[r²SCAN+rVV10 with HSE06 band edges] Pt3Sn(111) on Sr-ended SrSnO3(010) (orthorhombic perovskite structure): Φ_Bn = 0.96 eV
[r²SCAN+rVV10] tetragonal SrO2(001)/PbFCl-type BaHCl(001): work of separation (WoS) = 0.31 J/m^2, shortest nearest-neighbor distance across the interface = 2.78 Å, interface dipole barrier = -0.40 eV